Computed values

## oxygen adlayer formed by exposing Pd(111) to 1 langmuirs of O2 at 700 K
the mean of r2SCAN and BEEF-vdW results
differential E_ads(O) at final coverage: -1.41 eV
mean ΔE_ads per adsorbed O atom: -1.42 eV

## Σ = 9 (114) grain boundary in Cu with solute S in interstitial void 1
LDA (SIESTA, on a learned potential's structure, single-ζ) results
specific resistance γR: 0.4902 fΩ m²

## (10-13) GB in Ru (configuration 2, 3× supercell) with one vacancy at the open site and one at the compressed site
LDA (CP2K, on a learned potential's structure) results
specific resistance γR: 0.6316 fΩ m²

## pathway for Si(OH)2 insertion into the H3Si-SiH3 bond
ωB97M-V (Psi4, def2-TZVPD) results
insertion activation energy ΔE‡: 124.45 kJ mol⁻¹
reaction energy ΔE: -91.04 kJ mol⁻¹
singlet-to-triplet excitation energy of the inserting species: 302.26 kJ mol⁻¹

## Σ3(112) copper grain boundary with silicon segregated to interstitial site 1
r2SCAN (our DFT code, relaxing) results
GB segregation energy E_seg per defect: 0.12 eV
grain boundary energy (GBE): 0.796 J m⁻²
excess volume ΔV/A: 0.915 angstrom
specific resistance γR: 0.3362 fΩ m²

## Ga-doped a-Ti0.33(Si,Ge)0.67/Si0.5Ge0.5 contact (sample 3, dopant on Ge site 4 of the film, next to 3 Ti, 2 Ge and 2 Si)
PET-MAD (a learned potential, unrelaxed) results
ΔE_seg (bulk reference): -0.173 eV

## C migrating at the Si(001)–SiO2 boundary (model A, entry #47, path Si⁰→Si²⁺→NH, NH on the O site, r(Si–Si) = 2.36 Å, θ(Si–O–Si) = 147°)
r2SCAN (VASP, on a learned potential's structure) results
net energy change on hopping: 1.47 eV
migration energy barrier: 2.63 eV

## P-doped a-Ti0.50(Si,Ge)0.50/Si0.5Ge0.5 contact (sample 4, dopant on Ge site 4 in plane 3, with 3 Ge and 1 Si neighbors)
r2SCAN (VASP, relaxed) results
ΔE_seg (bulk reference): -0.322 eV
electron barrier height shift: -0.392 eV
ΔV (doped − undoped): -0.877 Å3

## chemisorbed oxygen on two monolayers of Ir on Pt(111) at +0.6% strain
r2SCAN (VASP, four layers) results
adsorption energy of oxygen at a coverage of 1/4 ML: -1.96 eV
work function at 1/4 ML relative to the clean surface: 0.04 eV

## a-Ti0.50Si0.50/Si interface model 1 with B_Si in plane 5 (site 1, 4 Si in the first shell)
HSE06 (our DFT code, unrelaxed) results
ΔE_seg (bulk reference): -0.705 eV
electron barrier height shift: 1.08 eV

## substitutional Ga on Si site 6 (2 Ti and 4 Si neighbours) in plane 2 of the a-Ti0.50Si0.50/Si contact (wide sample 3)
a tunnelling model on HSE06 + spin-orbit coupling results
log₁₀ of the contact resistance-area product in Ω·cm²: -8.19

## chemisorbed O on 1 ML Mo/W(110) after dosing 30 L of O2 at 400 K
PET-MAD (a learned potential) results
differential E_ads(O) at final coverage: -4.26 eV
mean ΔE_ads per adsorbed O atom: -4.71 eV